r²SCAN+rVV10 gives Nd2SiS (010) in No. 63 a specific surface energy of 0.79 J m-2.

r²SCAN+rVV10 predicts that Bi3ScS6 (11-20) in No. 148 has a specific surface energy of 0.41 J m-2.

a calculation of effective masses (r²SCAN on HSE06's structure, without spin-orbit coupling) predicts that In2HfS3 in P21/m has an energy separation to the next band at the valence band maximum of 1.49 eV.

HSE06 gives ErOF in R-3m (remark: 4f levels left out) a theoretical minimum direct band gap of 6.86 eV and a theoretical band gap including spin-orbit coupling of 6.83 eV.

HSE06 gives BaFeF5 in No. 19 a theoretical minimum direct band gap of 5.09 eV and a theoretical band gap including spin-orbit coupling of 5.07 eV.

r²SCAN+rVV10 gives Tl2Hg3Te4 in No. 15 a net magnetization of 0.00 μ_B/atom.

r²SCAN predicts that Zr2CuGe2 in C2/m has a D_calc of 7.55 g/cc, an energy above the convex hull of competing phases of 16 meV/atom, a cohesive energy E_c of 5.33 eV per atom and a total DOS at the Fermi energy of 0.44 per eV per atom.

r²SCAN predicts that Hf2Cu2In (101) in No. 136 has a specific surface energy of 1.79 J m-2.

r²SCAN predicts that the (130) surface of Hf3CP in Cmcm has a WF of 3.71 eV.

r²SCAN gives a neutral vacant S site in RbPt2S3 in No. 166 a net magnetic moment of the vacancy supercell relative to the pristine supercell of 0.00 Bohr magnetons.

the study of a defect (r²SCAN, along one configuration coordinate) predicts that a Sr-on-La substitution in La2O2(O2) in No. 12 has a full width at half height of the defect luminescence band at 300 K of 0.81 eV and a defect Huang-Rhys factor S of 12.9.

HSE06 predicts that TlY3O6 in No. 206 has a theoretical band gap E_g of 2.81 eV.

r²SCAN predicts that NaSn3Se6 in C2/m has a bulk modulus K of 24 GPa.

the study of a defect (r²SCAN, along one configuration coordinate) gives Sb on Si's site in pyrochlore Sc2Si2O7 in Fd-3m a full width at half height of the defect luminescence band at 300 K of 0.57 eV and a defect Huang-Rhys factor S of 8.4.

HSE06 predicts that CdGa10O16 in No. 160 has a K_HSE06 of 185 GPa, a HSE06 shear modulus G of 72 GPa and an elastic modulus E at the HSE06 level of 192 GPa.

r²SCAN gives Nb2AlC MAX phase (10-10) in No. 194 a molecular N2 adsorption energy (DFT, r2SCAN) of -0.67 eV.

LDA predicts that Ti2Ta3Mo4 (112) in No. 139 has a specific surface energy of 2.86 J m-2.

r²SCANh gives HfBe8Sn7As16 in No. 82 a theoretical band gap E_g of 1.40 eV.

r²SCAN+rVV10 gives AuAlTeS in No. 9 a bulk modulus K of 29 GPa.

r²SCAN predicts that an interstitial Cl atom in V4C3 in No. 65 has an E_b of one added Cl atom of -2.22 eV, a volume occupied by a single inserted Cl atom of 14.8 Å^3 and a change in total magnetization of the cell upon insertion of one Cl atom of 0.00 Bohr magnetons.

r²SCAN predicts that L12 ScIr3 has a D_calc of 17.17 g/cc, an energy above the convex hull of competing phases of 6 meV/atom, a cohesive energy E_c of 6.99 eV per atom and a total DOS at the Fermi energy of 1.05 per eV per atom.

HSE06 predicts that monoclinic DyNbO4 has a D_calc of 7.23 g/cc and an energy above the convex hull of competing phases of -103 meV/atom.

r²SCAN+U (on a learned potential's structures, which DFT didn't relax again where its forces were small, with any size correction from that potential's own relaxations) predicts that PrCrF6 in No. 225 has a migration energy for vacancy-mediated F diffusion along the most favorable pathway of 0.77 eV.

r²SCAN gives Pr2Sn2O7 in No. 227 a G-modulus of 92 GPa and a Young's modulus of 236 GPa.